[DFT-PBEsol] Ru (Fm-3m, #225), tensile loading in the [211] direction, uniaxial stress state: σ_true at 1% tensile strain = 5.06 GPa, σ_true at 2.5% tensile strain = 12.1 GPa, σ_true at 5% tensile strain = 22.5 GPa